formula  symmetry  case  measured  theory  remark  result
SrZnC2N4  P21/m  Ge substituting for C (site 1 of 2), 1 in 8  -  vdW-DF  doubtful: it includes the strain energy of another functional's geometry  substitution energy 3.0 eV
In6NP5  P3m1, no. 156  -  -  HISS  -  calculated largest eigenvalue gap in the neighborhood of the Fermi level 0.276 eV; calculated E_LUMO − E_HOMO 0.276 eV
Ruddlesden–Popper Ba3Sn2O7  -  bismuth substituting for tin (BiSn), site fraction 1/4  -  r2SCAN+rVV10  doubtful  calculated largest eigenvalue gap in the neighborhood of the Fermi level 1.082 eV
stannite Cu2CdSnS4  I-42m, no. 121  lead substituting for tin (PbSn), site fraction 1/4  undoped Cu2CdSnS4 (tetragonal, I-42m): band gap 1.4 eV  HSE  doubtful  calculated largest eigenvalue gap in the neighborhood of the Fermi level 0.580 eV
LaCuS2  P2_1/c, no. 14  antimony substituting for sulfur (SbS) (3-fold site), site fraction 1/16  -  r2SCAN+SOC  doubtful: it includes the strain energy of another functional's geometry  substitution energy 2.8 eV
Cd3Zn2S5  -  (100) film, about 8 Å thick ({110} on the underlying cubic axes), with Se for the outermost S  -  r²SCAN  -  ionisation energy 5.9 eV
NiIn6Bi2  P-62m  -  -  HSE  doubtful: it includes the strain energy of another functional's geometry  formation enthalpy 0.0 eV per atom
BaSr2Cu  R-3m  (11-20) surface, 6.5 Å film  -  r²SCAN  -  calculated energy band gap 0.0 eV
(110) B2 ScCo surface  -  slab thickness = 13.0 Å  -  r²SCAN  -  max. atomic spin moment ms 1.410 μB
Sr6AsPSb2  Pmm2, no. 25  -  -  PBEsol+D3  -  hole conductivity effective mass (directional harmonic mean) 0.716 m_e; highest Γ-point phonon frequency of the simulation cell 235.7 cm⁻¹
(11-20) B2PSb surface  R3m, no. 160  slab thickness = 8.6 Å  -  HSE  -  ionisation energy 5.3 eV
Hf4RuZn3  P4/mmm, no. 123  -  -  PET-OMAD-S (machine-learned potential)  -  G_VRH 51.81 GPa; Hill-averaged Young's modulus 137.2 GPa; elastic constant C11 180.1 GPa; elastic constant C12 106.0 GPa; elastic constant C13 112.6 GPa; elastic constant C33 152.1 GPa
(11-20) RbLiGeF6 surface  P312, no. 149  slab thickness = 10.4 Å  -  HISS+SOC  doubtful: it includes the strain energy of another functional's geometry  surface energy σ 0.6 J/m^2
GaB2As2Sb  Imm2, no. 44  -  -  PET-MAD-S 1.6 (machine-learned potential)  -  lowest q = 0 optical phonon frequency ν_opt (minus sign if imaginary) 96.10 cm⁻¹
MgRu2Ge2  P4/mbm, no. 127  gold substituting for ruthenium (AuRu), site fraction 1/12  -  HSE  -  electronic density of states near the Fermi level (within about 0.4 eV) 0.255 states/eV per atom
L10 CoPt  P4/mmm  Mn substituting for Pt, 25% Mn  -  r2SCAN+rVV10  -  electronic density of states near the Fermi level (within about 0.4 eV) 0.583 states/eV per atom; near-EF spin polarization -52.61 %; total spin moment ms of the cell 13.28 μB; max. atomic spin moment ms 3.883 μB
Na2SiTeO6  R3, no. 146  chlorine substituting for oxygen (ClO) (4-fold site), site fraction 1/24  -  vdW-DF-cx  -  calculated largest eigenvalue gap in the neighborhood of the Fermi level 2.020 eV; calculated E_LUMO − E_HOMO 0.091 eV
SrBi2O6  P-31m, no. 162  germanium substituting for bismuth (GeBi), site fraction 1/6  -  CAM-B3LYP  -  total spin moment ms of the cell 1 μB; max. atomic spin moment ms 0.166 μB
In7P6As  Cm, no. 8  antimony substituting for phosphorus (SbP) (site 6 of 6), 8.33% Sb doping  -  GGA-PBEsol  -  calculated largest eigenvalue gap in the neighborhood of the Fermi level 0.263 eV; calculated E_LUMO − E_HOMO 0.263 eV
MgPb2S2Se  P-3m1  neutral Pb-on-S antisite, 24-atom cell  -  r2SCAN+rVV10  doubtful: the moment doesn't fit the electron count, so bands are partly filled on this k-mesh  total spin moment ms of the cell 1.889 μB; max. atomic spin moment ms 0.462 μB
Sn7Ge9  P3m1, no. 156  neutral germanium vacancy (VGe) (site 2 of 9), Ge-rich case, periodic cell with 48 atoms  -  r²SCAN  doubtful  formation energy E_f 1.6 eV
GaAl4N5  I4/m  -  -  HSE06+BSE  -  n at 589 nm including e–h interaction 2.381
(100) LaPt2Zn2 surface  I4/mmm, no. 139  slab thickness = 6.0 Å  -  r2SCAN+SOC  -  calculated energy band gap 0.0 eV
AuIn  P2_1/m, no. 11  neutral gold-on-indium antisite (AuIn), Au-rich case, periodic cell with 24 atoms  -  MACE-MPA-0 (machine-learned potential)  -  formation energy E_f 0.1 eV